| Crystal | Case | Functional | Remark | Result |
|---|---|---|---|---|
| a-HfO2 with 6.7 F/nm² | methoxo(methyl)bis(methylcyclopentadienyl)hafnium adsorbed, cell footprint 1.19 nm², gas pressure set to 10 Pa | transition-state theory on ωB97M-V//r2SCAN+rVV10 | not checked against measurements; one patch of a glass that a learned potential made; the slab has a lower form | log10 of the fractional coverage of physisorbed or chemisorbed intact molecules in equilibrium with the gas at 250 °C, not counting reactions 0.0 |
| methylated amorphous SiO2 (a model of SiOCH), with 2.8 Si-CH3 and 1.4 OH per nm², carrying the product of O-H* + Mo(cht)(CO)3 → O-Mo(CO)3(cht·H)* | H2 adsorbed, cell footprint 1.45 nm², gas pressure set to 10 Pa | transition-state theory on r2SCAN+rVV10 | not checked against measurements; one patch of a glass that a learned potential made; the precursor's own reaction is doubtful; the slab may have a lower form | log10 of the fractional coverage of physisorbed or chemisorbed intact molecules in equilibrium with the gas at 250 °C, not counting reactions -7.9 |
| Cu (111), bare | (benzene)(1,3-cyclohexadiene)ruthenium adsorbed on a full inhibitor layer of butanethiol (bound by BuSH → C4H9S* + ½ H2; 6.1 per nm²), less one molecule per cell,, cell footprint 1.48 nm², gas pressure set to 10 Pa | transition-state theory on r2SCAN+rVV10 | not checked against measurements; with estimated vibrations | log10 of the fractional coverage of physisorbed or chemisorbed intact molecules in equilibrium with the gas at 250 °C, not counting reactions -8.9 |
| ruthenium (0001) surface with an ordered (2×2) oxygen adlayer in hcp hollows at 1/4 monolayer coverage | tricarbonyl(trimethylenemethane)ruthenium adsorbed on a full inhibitor layer of (dimethylamino)trimethylsilane (bound by SiMe3(NMe2) → SiC3H9* + C2H6N*; 1.1 per nm²), cell footprint 1.76 nm², gas pressure set to 10 Pa | transition-state theory on r2SCAN+rVV10 | not checked against measurements; the inhibitors move aside, over an unknown barrier; with estimated vibrations | log10 of the fractional coverage of physisorbed or chemisorbed intact molecules in equilibrium with the gas at 250 °C, not counting reactions 0.0 |
| bare TiN(100) surface | MoCl5 adsorbed on a full inhibitor layer of benzaldehyde (bound by benzaldehyde → benzaldehyde*; 2.2 per nm²), less one molecule per cell,, cell footprint 1.78 nm², gas pressure set to 10 Pa | transition-state theory on rev-vdW-DF2//r2SCAN+rVV10 | not checked against measurements; its electronic state is in doubt; the inhibitors move aside, over an unknown barrier; with estimated vibrations | log10 of the fractional coverage of physisorbed or chemisorbed intact molecules in equilibrium with the gas at 400 °C, not counting reactions 0.0 |
| W (110), bare | MoF6 adsorbed on a full inhibitor layer of butylphosphonic acid (bound by BuPO3H2 → PC4H10O3* + ½ H2; 5.4 per nm²), less one molecule per cell,, cell footprint 1.48 nm², gas pressure set to 10 Pa | transition-state theory on optB88-vdW//r2SCAN+rVV10 | not checked against measurements; the reference layer relaxed to a lower form; with estimated vibrations | log10 of the fractional coverage of physisorbed or chemisorbed intact molecules in equilibrium with the gas at 400 °C, not counting reactions 0.0 |